Calculated properties

1. tetragonal Ca2 Mg1 O1 Sc1 in P4/mmm: DFT (r2SCAN) mean atomic volume 22.7 Å³/atom
2. monoclinic Am2 Li1 O6 Ru1 in P2_1/c: DFT (r2SCAN) mean atomic volume 11.7 Å³/atom